DFT results

r2SCAN+rVV10 predicts that RuTa₃S₆ (P6₃22) (ISPIN = 1) has a calculated band gap of 0.00 eV. r²SCAN predicts that the Hg₈Bi(111) surface (P-1) has a work function of 4.03 eV. rev-vdW-DF2 predicts that MgCd₂Te₃ (Cc) has a formation energy of -0.55 eV/atom. r²SCAN gives K3Nb(O2)4 (I-42m) a bulk modulus of 38 GPa. r²SCAN predicts that the dilute limit of Ta doping in CoNiSi₄ (P4/mmm) has a heat of solution of Ta of 0.57 eV, a heat of solution of Ta at saturation of 1.74 eV and a change of volume by one atom of Ta of 9.4 Å³. r²SCAN gives the double perovskite La₂NiPtO₆(11-3) surface a surface energy of 1.47 J/m2. HSE predicts that Ho₂Hf₂O₇ pyrochlore (remark: 4f levels left out) has a calculated least direct gap of 4.56 eV and a calculated band gap with spin-orbit coupling of 4.47 eV. r2SCAN+rVV10 gives NaMgAs (P4/nmm) a net magnetic moment of 0.00 μB/atom.